Compound; Symmetry; Case; Method; Remark; Net spin moment of the cell [μB]; Largest spin moment on one atom [μB]
dolomite CaMgC2O6; R-3; Al substituting for C, 1 in 8; r2SCAN; -; 1; 0.262
BiMn2SbO6; R3; V_{Mn}× defect (site 1 of 2), 30-atom supercell; PBE+U; -; 19; 4.273
sodium nitrite; Imm2; S_{N} defect, 1/8 substitution; PBEsol; -; 1; 0.303
ordered Sc0.5In0.5N; P2/m; V_{Sc}× defect (site 2 of 2), 24-atom supercell; LDA; doubtful: the moment doesn't fit the electron count, so bands are partly filled on this k-mesh; 2.057; 0.253